Crystal, Space group, Functional, Remark, ΔE_f [eV/atom]
Nb2Ni, I4/mcm, SevenNet-0 (machine-learned potential), -, -0.20
Pd3Sn, Pmmn, PET-MAD-S 1.6 (machine-learned potential), -, -0.48
HfTiCo2W2, Imm2, r2SCAN+rVV10, -, -0.03
Mg3ZnGe2O8, R-3m, PBEsol+D3, doubtful: it includes the strain energy of another functional's geometry, -2.26
TiMo2S5Se, P3m1, LDA, doubtful: it includes the strain energy of another functional's geometry, -1.10
SnGeSi3, R3m, HSE06, -, 0.11
Y2LuInO, P4/mmm, r2SCAN+D3(BJ)-ATM, -, -1.58
PdSnTe, F-43m, SevenNet-l3i5 (machine-learned potential), -, -0.34
KBaLaWO6, F-43m, HSE06, -, -2.74
AlPOSe3, P1, r2SCAN, -, -0.97
Lu2Sn2O7, C2/m, HSE06, -, -2.51
ScZnGaIn, Pmmm, PBEsol, -, -0.42